Calculated properties

We ran LAK ΔSCF on r²SCAN geometries on an In atom (with a share of the trapped electrons; neighbours O at 2.13, 2.18, 2.20 and 2.23 Å; nearest metal In at 2.85 Å; 1.86 Å from the defect) at an O vacancy holding one H (charge -1; as H on metal; the missing O was bonded to 3 In; nearest metals In at 1.9 Å, In at 2.0 Å, In at 2.7 Å, Zn at 3.0 Å and Zn at 3.1 Å) in amorphous oxide of In and Zn in the atomic ratio 2:1 (remark: not checked against measurements; a learned potential made the glass; it may ionize in a larger cell; metals trap two of the electrons, and in HSE06 such forms are almost never as stable as charge +1; without the cell's charged background, about 0.2 eV higher per unit of positive charge) and found that its In 3d binding energy relative to the average for indium in the defect-free film is -0.48 eV. When Ga on As's site next to interstitial H in zinc-blende GaAs [F-43m] (net spin 0 μB at charge +1 and 1 μB at charge 0) is calculated with r²SCAN (remark: the spin is unsure; such energies were too low in their lab check), the photon energy of vertical emission on electron capture at charge +1, if radiative is 0.85 eV and the vertical photoionization energy for hole emission from charge state +1 is 0.10 eV. We ran r²SCAN-D4//rev-vdW-DF2 on the sublimation Ta2(C3H9NSi)2(NMe2)6(s) → Ta2(C3H9NSi)2(NMe2)6(g) (C3H9NSi has SMILES C[Si](C)(C)[N-2]) (molecular crystal, sp. gr. P-1, Z(primitive) = 6) (remark: the same calculation in rev-vdW-DF2 missed its lab check on differences between like compounds) and found that its sublimation energy excluding zero-point and thermal contributions is 121.1 kJ mol⁻¹, its molar enthalpy of sublimation at T = 298 K, taken as the electronic sublimation energy minus 2RT is 116.2 kJ mol⁻¹ and its change in D4 dispersion energy on sublimation (static, gas minus crystal) is 88.0 kJ mol⁻¹. We ran HSE06 on an N vacancy near the interface of amorphous Al2O3 on amorphous Si3N4 (3.1 Å into the amorphous Si3N4 from interface 2, at a site bonded to 3 Si, Fermi level at the VBM of amorphous Si3N4, against N2 molecules) (remark: one site in one model; not checked against measurements) and found that its defect formation energy in charge state +3 is 0.60 eV, its defect formation energy in charge state 0 is 4.14 eV and its defect formation energy in charge state -1 is 6.41 eV. We ran HISS on an O vacancy near the a-Al2O3/ZnO(11-20) interface (2.3 Å into the ZnO from interface 1, total charge 0, reaction: the O vacancy + H2 → 2 H on its cations) (remark: one path at one site in one model; more than one step, with one saddle converged; not checked against measurements) and found that its transition-state energy relative to the isolated neutral site and gas-phase H2 is 2.12 eV. We ran harmonic transition-state theory on r²SCAN+rVV10//rev-vdW-DF2 on the reaction acac* → CH3CCHC(CH3)O* + O* on Al-terminated NiAl(100) (acac: acetylacetonate) (remark: the same calculation in rev-vdW-DF2 missed its lab check on barriers) and found that its decadic logarithm of the forward rate coefficient in s⁻¹ at 200 °C is 10.5, its decadic logarithm of the forward rate coefficient in s⁻¹ at 300 °C is 11.0, its decadic logarithm of the forward rate coefficient in s⁻¹ at 400 °C is 11.3 and its log10 of the reverse reaction rate per site in s⁻¹ at unit coverages and 300 °C is 0.8. We ran PBEsol on HSE06 geometries on interstitial Cr in diamond-cubic Ge [Fd-3m] (at the measured lattice, charge +1, spin 5/2, about Td symmetry, nucleus: Ge with 4 Ge at 2.45 Å, 6.19 Å from the atom with the most spin, mean of 12 alike) and found that its local spin population from Voronoi analysis is 0.005 electrons. When the (Ag_Zn + Na_Zn) complex in wurtzite ZnO [#186] (most stable configuration of each charge state) is calculated with HSE06 (remark: the pair may not be bound; not checked against measurements), the relaxation volume ΔV_rel of the -2 charge state, Fermi energy at the valence band edge is 12.7 Å³, the Ω_rel for q = -2 with EF at the conduction-band minimum is 7.5 Å³, the change in formation energy per unit tensile biaxial strain in the (001) plane for charge state -2 with the Fermi level at the valence band maximum is -131 meV/% and the strain derivative of the defect formation energy under uniaxial tension along [100], charge state -2, Fermi level at the VBM is -37 meV/%. When the gas-phase oxidative addition Ir(Me-amd)(CO)2 + CH3CH2I → Ir(Me-amd)(C2H5)I(CO)2 (Me-amd: N,N'-dimethylacetamidinate) is calculated with r²SCAN-D4//ωB97X-D3(BJ) (remark: the same calculation in ωB97M-V missed its lab check on transition metals' reaction enthalpies; the path may end in a higher isomer of the product), the enthalpy change of the reaction at 298 K is -102.3 kJ mol⁻¹. We ran LAK on r²SCAN geometries on an In atom (bonded to 5 O at 2.00 to 2.43 Å) in amorphous oxide of In and Ga in the atomic ratio 2:1 (quenched sample no. 7, free of defects) (remark: such values missed their lab check, which had only other elements; a learned potential made the glass) and found that its ¹¹⁵In NQCC (C_Q) is -284 MHz. When gaseous ZrOI (name: iodooxozirconium) is calculated with binary-encounter-Bethe (BEB) theory on G0W0 levels//ωB97X-D3(BJ) (remark: not checked against measurements), the k_ion (Maxwellian electrons, kBT = 2 eV) is 1.1e-15 m³/s, the k_ion (Maxwellian electrons, kBT = 3 eV) is 6.3e-15 m³/s, the k_ion (Maxwellian electrons, kBT = 5 eV) is 3.1e-14 m³/s and the k_ion (Maxwellian electrons, kBT = 10 eV) is 1.2e-13 m³/s. We ran ωB97M-V//ωB97X-D3(BJ) on the gas-phase dissociative ionization e⁻ + W(CO)5(SMe2) → W(CO)4(SMe2)⁺ + CO + 2 e⁻ (remark: not checked against measurements; far from the other functionals) and found that its thermochemical threshold at 0 K is 8.67 eV. When Si on Ga's site next to interstitial O in beta-Ga2O3 [C2/m] (charge -1, at a 4-fold site of Ga, C1 symmetry, local vibrational mode: the 3rd highest of 3) is calculated with HSE06 at r²SCAN's lattice (remark: its lab check passed, but had no case like this; the structure may be metastable in r2SCAN; may lie within the host's longitudinal optical band), the harmonic vibrational wavenumber is 843 1/cm. We ran r²SCAN on the (C_Si + Mg_Si) complex in alpha-quartz SiO2 [#154] (most stable configuration of each charge state) (remark: not checked against measurements) and found that its relaxation volume ΔV_rel of the -2 charge state, Fermi energy at the valence band edge is -4.9 Å³, its Ω_rel for q = -2 with EF at the conduction-band minimum is -34.7 Å³, its change in formation energy per unit tensile biaxial strain in the (001) plane for charge state -2 with the Fermi level at the valence band maximum is 2 meV/%, its minimum ∂E_form/∂ε over orientations, uniaxial tension along [100] with lateral relaxation, charge state -2, Fermi level at Ev is -36 meV/% and its upper limit over orientations of the formation energy vs. tensile strain slope, uniaxial stress along [100], charge -2, Fermi energy at the valence band edge is 50 meV/%. We ran r²SCAN on PBEsol geometries on antisite disorder in Al3Ti [I4/mmm] (D022 structure, long-range order parameter 0.75, where 1 is ordered and 0 random, begun with parallel moments) (remark: this functional tends to overestimate metals' moments; relaxed without spin) and found that its DOS at EF is 0.45 states/(eV atom) and its excess energy per atom over the defect-free crystal is 0.111 eV/atom. We ran optB88-vdW on rev-vdW-DF2 geometries on an ordered monolayer of the carboxylic acid C12H22O2 (R-COOH → RCOO* + ½ H2, R = undec-10-enyl) on bare Co(0001) surface (remark: this kind of calculation missed its lab check) and found that its surface coverage that minimizes the energy per molecule (out of 3.81, 4.76 and 5.44) is 4.76 molecules/nm².